DFT results

With HSE, we obtain for the (001) surface of MgRhZn (I4/mmm) (6.8 Å film) (remark: doubtful: it includes the strain energy of another functional's geometry) a surface formation energy of 0.73 J m⁻².
Calculations on In6Ga2TeSe7 (Cm) with r2SCAN+D4+SOC (remark: doubtful: it includes the strain energy of another functional's geometry) yield an E_form of -0.63 eV atom⁻¹.
With GGA-PBEsol, we obtain for NpOSe(100) (P4/nmm, #129) (7.6 Å film) a surface formation energy of 1.02 J m⁻².
With r²SCAN, we obtain for Al3As2InP2 (Cm, #8) a length of lattice vector a of 13.30 Å, a b lattice parameter of 4.015 Å, a lattice parameter c of 6.959 Å, a D_calc of 3.700 g/cm3, an avg. NN distance r_NN of 2.408 Å and a conventional unit cell angle β of 100.0 °.
With LDA, we obtain for a neutral vacancy on the indium sublattice (V_In) in Al5As6In (C2, #5) (48-atom cell) (remark: doubtful: the moment doesn't fit the electron count, so bands are partly filled on this k-mesh) a calculated largest spacing between adjacent energy levels near the Fermi level of 1.074 eV and a calculated E_gap (HOMO-LUMO) of 0.000 eV.
Calculations on iron at the copper position (Fe_Cu) (site 2 of 2) in pseudolyonsite (Cu3O8V2) (1 in 6) with r2SCAN+rVV10 (remark: not the ground state) yield a total spin magnetic moment of the cell of 9 Bohr magnetons and a largest atomic spin magnetic moment of 3.891 Bohr magnetons.
With AM05, we obtain for GaIn3N5Sc(11-20) (R3m, #160) (3.4 Å film) an electron affinity of 3.00 eV.
Calculations on Y substituting for La in La2Ru2CGe2 (C2/m) (1 in 8) with optPBE-vdW (remark: doubtful: it includes the strain energy of another functional's geometry) yield an energy of substitution of 0.09 eV.
With vdW-DF2, we obtain for ordered Hf0.4Zr0.6N(001) (I4/mmm, #139) (11.3 Å film) a density of states within about 0.2 eV of the Fermi energy of 0.388 states/eV per atom.
With LDA, we obtain for the (110) surface of CaGaI3 (C2/m) (19.4 Å film) an electron affinity of 3.15 eV.
With HSE, we obtain for the (10-10) surface of MnCuGa (P-62m) (14.1 Å film) a density of states within about 0.2 eV of the Fermi energy of 0.292 states/eV per atom, a spin polarization near the Fermi level of -20.70 % and a largest atomic spin magnetic moment of 4.316 Bohr magnetons.
Calculations on Al2CFe2La2 (C2/m, #12) with GGA-PBEsol yield a volume of 18.1 Å^3/atom.